DFT results

| formula | symmetry | case | theory | remark | result |
|---|---|---|---|---|---|
| single W adatom on 1 ML pseudomorphic Rh/Cu(111) | - | - | RPBE | the same calculation in r2SCAN+rVV10 missed its lab check on metal adatoms; the added element's arrangement is assumed | adatom adsorption energy, E_ads = E(slab+atom) − E(slab) − E(atom) -5.638 eV |
| GaN | - | Al-Fe pair (Al_Ga–Fe_Ga), charge 0, spin 5/2, about C1 symmetry, nucleus: Al with 4 N at 1.89 to 1.91 Å, part of the defect, 3.18 Å from the atom with the most spin | PBEsol on HSE06 geometries | - | ²⁷Al C_Q 0.74 MHz; atomic spin population (Voronoi partitioning) 0.015 electrons |
| amorphous ternary oxide containing indium and zinc in a mole ratio of 2 to 1 | - | O atom (bonded to 3 In and 1 Zn; 3.29 Å from the defect) at an O vacancy holding one H (charge +1; as H on metal; the missing O was bonded to 4 In and 1 Zn; nearest metals Zn at 2.1 Å, In at 2.3 Å, In at 2.3 Å, In at 2.5 Å and In at 2.7 Å) | LAK on r²SCAN geometries | such values missed their lab check; a learned potential made the glass | ¹⁷O quadrupolar coupling constant C_Q 4.43 MHz |
| Al₃Ir | P6₃/mmc | free-standing 0.39 nm thick (0001) film, atomic layers: 3, termination: Al on Al/Ir (both surfaces), as-cut outer layer spacing: 1.32 Å, temperature: 300 K, current direction: [11̄00] | RPBE on rescaled r²SCAN geometries | not checked against measurements; very sensitive to the Fermi level; run without spin, though it may be magnetic | width-normalised ballistic conductance for a chemical potential shift of -0.2 eV 2.23 G₀/nm; width-normalised ballistic conductance for a chemical potential shift of -0.1 eV 2.34 G₀/nm; width-normalised ballistic conductance for a chemical potential shift of +0.1 eV 5.29 G₀/nm; width-normalised ballistic conductance for a chemical potential shift of +0.2 eV 4.47 G₀/nm |
| reaction Co(acac)3* → Co(acac)2* + acac* on Co/Si-terminated CoSi(100) precovered with 14.1 Si per nm² | - | 1.56 nm² cell, acac: acetylacetonate | r²SCAN+rVV10//rev-vdW-DF2 | the same calculation in rev-vdW-DF2 missed its lab check on clean surfaces' barriers; the surface itself rearranges; the energy of spin polarization is rev-vdW-DF2's; the slab's lower magnetic state isn't used | activation energy from the adsorbed reactant 0.51 eV |
| amorphous In-Ga oxide (In:Ga = 1:1) | - | H atom (of a hydroxyl; nearest O at 1.014 and 1.57 Å; its O has Ga at 1.87 Å (which has 4 O), Ga at 1.88 Å (4 O)) at interstitial H (charge +1; as a hydroxyl; nearest metals Ga at 2.3 Å, Ga at 2.4 Å, Ga at 2.7 Å, Ga at 2.8 Å and In at 2.9 Å) | HSE06 on r²SCAN geometries | such values missed their lab check, which had only other elements; a learned potential made the glass | electric quadrupole coupling constant C_Q of the ²H nucleus 0.162 MHz; quadrupolar asymmetry parameter η_Q 0.18 |
| gas-phase dissociative electron attachment e⁻ + Si(OMe)3(Me-amd) → Si(OMe)3 + Me-amd⁻ | - | Me-amd: N,N'-dimethylacetamidinato | PBE0-D3(BJ)//ωB97X-D3(BJ) | not checked against measurements | thermochemical threshold E_th(0 K) 2.62 eV |
| a regular Ge-Ge bond near the interface of GeO2 on Ge(001) (model 2) | - | 0.3 Å into the Ge from interface 1, at a site bonded to 3 Ge + 1 O | TASK | one site in one model; shallow levels aren't counted | thermodynamically stable charge state across the entire band gap of Ge 0.00 e |